When YTeCl (Pmmn) is calculated with HSE06+D3, the volume is 31.4 Å³/atom.
We ran PET-MAD, anharmonic (SCPH), on a structure that the potential relaxed and DFT didn't on LiCd<sub>2</sub>SbTe (P3m1) (temperature: 600) and found that its static frequency of the softest supercell mode at 600 K from SCPH with an MLIP is -13 1/cm, its static ω of the softest cell-doubling phonon (T = 600 K, SCPH, ML potential) is -11 1/cm, its static SCPH frequency of the lowest zone-center optical mode at 600 K using an MLIP is 18 1/cm, its static frequency of the lowest Γ-point optical phonon, if polar, at 600 K from SCPH with a machine-learned potential is 18 1/cm, its degree of anharmonicity σ at 600 K from SCPH with a machine-learning potential is 0.59 and its temperature above which the structure is dynamically stable by SCPH with a machine-learning interatomic potential is 1020 K.
When CaSn<sub>2</sub>As<sub>2</sub> (R-3m) is calculated with rev-vdW-DF2, the volume is 26.5 Å³/atom.
We ran DFT-r2SCAN on B2 cobalt monoaluminide and found that its formation energy per atom is -0.54 eV/atom. In the lab, it shows a formation enthalpy of -26.4 kcal/mol (298 K).
We ran DFT-r2SCAN on LaBN<sub>2</sub> (P2<sub>1</sub>) and found that its ε<sub>∞</sub> is 6.31, its frequency of the softest optical mode at the Brillouin-zone center is 98 1/cm and its highest phonon frequency at Γ with the non-analytical term correction is 1302 1/cm.
When CaNiZnSi<sub>2</sub> (I-4m2) is calculated with DFT-r2SCAN, the volume is 16.1 Å³/atom.
We ran DFT-r2SCAN on ZnTa<sub>2</sub>O<sub>6</sub> (zinc tantalate) (P4<sub>2</sub>/mnm) (remark: without LO-TO splitting) and found that its top zone-centre optical mode is 890 1/cm.
When ScAlB<sub>4</sub> (P6/mmm) is calculated with r²SCAN, for the best-conducting or the mean polarisation, the ħω_p of the lowest plasmon (most conductive polarisation or polarisation average) is 2.07 eV.